Task: estimate the LAK ΔSCF on r2SCAN geometries result for an O atom (neighbours Ga at 1.81 Å (which has 4 O), Zn at 1.96 Å (4 O), Zn at 1.96 Å (4 O); 2.81 Å from the defect) at an O vacancy (charge 0; the missing O was bonded to 1 In, 1 Ga and 2 Zn; nearest metals In at 1.7 Å, Ga at 1.7 Å, Zn at 2.4 Å, Zn at 2.8 Å and In at 3.6 Å) in amorphous InGaZnO4 (remark: not checked against measurements; a learned potential made the glass).
Answer: XPS chemical shift ΔE$_b$ of the O 1s level relative to its mean in the defect-free film -0.42 eV